Calculated properties

r2SCAN meta-GGA run on Hf (P6₃/mmc, No. 194), Rh at an interstitial site finished: magnetic moment of Rh = 0 μB, relaxation volume = 21.6 Å³, shortest Rh-Hf distance = 2.45 Å